When an O atom (bonded to 2 In and 1 Ga; 3.72 Å from the defect) at an O vacancy (charge +2; the missing O was bonded to 4 In; nearest metals In at 2.2 Å, In at 2.4 Å, In at 2.6 Å, Ga at 2.7 Å and In at 2.8 Å) in amorphous InGaZnO_x (In/Ga/Zn molar ratio 2/3/1) is calculated with HSE06 on r2SCAN geometries (remark: such values missed their lab check; a learned potential made the glass), the ¹⁷O C_Q is 5.97 MHz.